Calculated properties

| Crystal | Space group | Theory | Remark | E$_{mix}$ (ref. Li$_{4}$Sr$_{3}$Ge$_{2}$N$_{6}$ and Li$_{4}$Sr$_{3}$Sn$_{2}$N$_{6}$, both C2/m) [meV/atom] |
|---|---|---|---|---|
| Li$_{4}$Sr$_{3}$SnGeN$_{6}$ | Cm | AM05 | doubtful: it includes the strain energy of another functional's geometry | 5.079 |